ωB97X-D3(BJ) run on gaseous PtBr⁺, triplet, cation of: platinum monobromide finished: Pt Hirshfeld charge = 0.73 e, Br Hirshfeld charge = 0.27 e, integrated spin density on the Pt atom (Hirshfeld partitioning) = 1.32, integrated spin density on the Br atom (Hirshfeld partitioning) = 0.68
DFT-LDA run on wurtzite-structure Zn0.67Mg0.33O with 8.33% cation-site occupancy by aluminum and 4.17% charge-compensating metal-site vacancies, zero stress, one Zn26Mg16Al4O48 special quasirandom structure (SQS) (remark: not checked against measurements) finished: electromechanical coupling factor kt² = 20.3 %
PBEsol on r2SCAN geometries run on ditantalum nitride (P-31m), ruthenium interstitial (remark: not checked against measurements; a lower, disordered structure isn't counted) finished: solution energy of Ru relative to bulk Ru = 6.82 eV
r2SCAN+rVV10 run on clean ruthenium (0001) surface, reaction HfCp(NMe2)3 → Hf(C5H5)(NMe2)2* + NMe2* (HfCp(NMe2)3 = (cyclopentadienyl)tris(dimethylamido)hafnium) at a full inhibitor layer of ethanol (bound by EtOH → C2H5O* + ½ H2; 5.7 per nm²), less one molecule per cell,, slab cell with a surface area of 1.57 nm² (remark: not checked against measurements; a product has no bond to the surface, and might desorb; the inhibitors move aside, over an unknown barrier) finished: energy of the adsorbed products relative to the separated reactants = -1.05 eV
r2SCAN ΔSCF run on monoclinic gallium(III) oxide, nitrogen dopant on an oxygen site, charge -1, on the O site with 4 Ga at 1.87 to 2.07 Å, atom: O with 4 Ga at 1.84 to 2.15 Å, 2.7 Å from the defect (remark: such values missed their lab check) finished: O 1s XPS chemical shift vs. the equivalent site in the defect-free crystal = -0.69 eV, O 1s core-level binding energy shift relative to the average over O sites in the perfect crystal = -0.58 eV, O 1s BE shift due to initial-state effects, relative to the same lattice site in the pristine bulk = -0.68 eV, ΔE_B(O 1s) due to final-state effects (vs. the same site in the pristine host) = -0.01 eV
ωB97X-D3(BJ) run on gas-phase ligand exchange between BBr3 and Zn(C2H5)2 to form BBr2CH2CH3 and Zn(C2H5)Br finished: first reactant's reacting B–Br bond length = 1.89 Å, MBO(B–Br) for the reacting bond in the first reactant = 1.38, net charge on the B atom in reactant 1 by Hirshfeld partitioning = 0.09 e, Zn–C bond length (reacting bond, second reactant) = 1.96 Å, Mayer bond order of the reacting Zn-C bond in the second reactant = 0.97, Hirshfeld charge at the Zn center of the second reactant = 0.48 e
GGA-PBEsol run on tetragonal (P42/nmc) ZrO2 with Gd on 6.25% of the cation sites, Sc on 6.25% of the cation sites and compensating vacancies on 3.12% of the O sites, stress-free, one quasi-random Zr28Gd2Sc2O62 cell (remark: the same calculation in r2SCAN+rVV10 missed its lab check) finished: tr(ε^S)/3 (static, relative) = 36.3, smallest principal value of ε_r^S (static) = 29.5, intermediate principal component of the static permittivity tensor (clamped) = 31.8, ε_max^S (static, largest principal value) = 47.5
LAK + defect scattering theory run on molybdenum disilicide (I4/mmm), rhodium dopant on a molybdenum site (remark: not checked against measurements; only the initial slope, as a whole at.% may add far less; may not be converged with the cell's size) finished: orientationally averaged specific residual resistivity (dilute limit) = 154 μΩ cm per at.%
r²SCAN run on amorphous In-Ga-Zn oxide (In:Ga:Zn = 5:1:6), O atom (bonded to 4 In; 3.41 Å from the defect) at an O vacancy (charge 0; the missing O was bonded to 3 In and 1 Zn; nearest metals In at 1.5 Å, Zn at 1.8 Å, In at 2.3 Å, In at 2.9 Å and Zn at 3.3 Å) (remark: not checked against measurements; a learned potential made the glass; with the core hole its sign may differ) finished: initial-state O 1s core-level shift (CLS) from the mean O binding energy in the defect-free film = 0.24 eV, initial-state O 1s core-level shift (CLS) from the same atom's binding energy in the pristine structure = -0.05 eV
r2SCAN with HSE06 band edges run on calcium fluoride (Fm-3m), lithium dopant on a calcium site, under the most favourable growth conditions for the dopant, Δμ_Li = -5.26 eV and Δμ_Ca = -10.54 eV relative to the elemental phases (remark: the defect may not keep this charge in a larger cell; not checked against measurements) finished: formation energy in the +2 charge state with the Fermi level at the valence band maximum = 2.51 eV
r²SCAN run on Σ3 (110) twist grain boundary in rock-salt MgO (remark: not checked against measurements; the cut leaves faces that lie above the crystal's plain ones) finished: W_sep = 2.68 J/m^2
PBE0-D3(BJ) run on gaseous Al(CH2CHCH2)(CH3)2 finished: shortest center-to-ligand Al-C bond length = 1.956 Å, longest Al-C bond length from the central atom to a ligand = 2.456 Å, IAO partial charge of the central Al atom = 1.10 e, Bader atomic charge at the Al centre = 2.29 e
CCSD(T)//ωB97X-D3(BJ) run on gas-phase RuHCl2 fragmenting into RuHCl and atomic chlorine (remark: not checked against measurements; a ground state's spin is unsure) finished: bond cleavage energy at 0 K = 3.82 eV
HSE06 on r2SCAN geometries run on amorphous 4:2:3 indium-gallium-zinc oxide, H atom (neighbours Ga at 1.64 Å (which has 3 O), In at 1.92 Å (5 O); nearest O at 2.66 and 2.77 Å) at an O vacancy holding one H (charge +1; as H on metal; the missing O was bonded to 2 In and 1 Ga; nearest metals Ga at 1.6 Å, In at 2.1 Å, In at 2.9 Å, In at 3.1 Å and Ga at 3.2 Å) (remark: such values missed their lab check, which had only other elements; a learned potential made the glass) finished: ²H QCC (C_Q) = 0.079 MHz, asymmetry parameter of the nuclear quadrupole interaction = 0.20
ωB97M-V/SMD//B3LYP-D4 with no outer waters and a literature proton hydration energy run on aqueous reaction of [Ge(C2H3O2)(OH)4]⁻ with H2O to give [Ge(C2H3O2)(OH)5]²⁻ and H⁺, ligand, in any protonation state: acetate (remark: this method missed its lab check; the method's mean absolute error on like measurements is 4.1 log units) finished: dissociation constant (pKa, 25 °C) = 16.8, standard molar Gibbs energy of reaction at 25 °C = 96.0 kJ/mol
rev-vdW-DF2 run on the reaction MoO2Br* → MoOBr* + O* on Mo(321) (remark: this method missed its lab check; no saddle was found on the path) finished: activation energy along the proposed path, from the adsorbed reactant = 0.56 eV